Q: What does binary-encounter-Bethe (BEB) theory on G0W0 levels//ωB97X-D3(BJ) give for gaseous PO(OH) (name: hydroxooxophosphorus) (remark: not checked against measurements)?
A: The electron energy at the peak of the ionization cross section is 86 eV.

Q: What does binary-encounter-Bethe (BEB) theory on G0W0 levels//ωB97X-D3(BJ) give for gaseous Al(SiH3) (name: (silyl)aluminium) (remark: not checked against measurements)?
A: The electron energy at the peak of the ionization cross section is 48 eV.

Task: estimate the binary-encounter-Bethe (BEB) theory on G0W0 levels//ωB97X-D3(BJ) result for gaseous TeH(NEtMe) (name: (ethylmethylamido)hydridotellurium) (remark: not checked against measurements).
Answer: electron energy at the peak of the ionization cross section 66 eV

Q: What does binary-encounter-Bethe (BEB) theory on G0W0 levels//ωB97X-D3(BJ) give for gaseous AlCl(SH) (name: chloro(sulfanyl)aluminium) (remark: not checked against measurements)?
A: The electron energy at the peak of the ionization cross section is 59 eV.

Task: estimate the binary-encounter-Bethe (BEB) theory on G0W0 levels//ωB97X-D3(BJ) result for gaseous SbO2Br (name: bromodioxoantimony) (remark: not checked against measurements).
Answer: electron energy at the peak of the ionization cross section 76 eV

Q: What does binary-encounter-Bethe (BEB) theory on G0W0 levels//ωB97X-D3(BJ) give for gaseous GeCp2 (name: bis(cyclopentadienyl)germanium) (remark: not checked against measurements)?
A: The electron energy at the peak of the ionization cross section is 67 eV.

Task: estimate the binary-encounter-Bethe (BEB) theory on Hartree-Fock orbitals with an ωB97M-V threshold result for gaseous TeH(OtBu) (name: (tert-butoxo)hydridotellurium) (remark: not checked against measurements).
Answer: electron energy at the peak of the ionization cross section 72 eV

Q: What does binary-encounter-Bethe (BEB) theory on G0W0 levels//ωB97X-D3(BJ) give for gaseous SnMe2Br (name: bromodimethyltin) (remark: not checked against measurements)?
A: The electron energy at the peak of the ionization cross section is 61 eV.